ScAu4Sn in P6/mmm was studied in WC, where its density of states within about 0.2 eV of the Fermi level equals 0.418 states/eV per atom.

Within HSE06, TiTaNbC3 in P4mm is found to have a density of states within about 0.4 eV of the Fermi level of 0.249 states/eV per atom.

Within RS-DDH, K2TlVSe4 in I-42m (1 GPa) is found to have a calculated band gap of 2.35 eV.

Within vdW-DF-C09, Au2SiS3 in Cc is found to have a calculated band gap of 1.37 eV.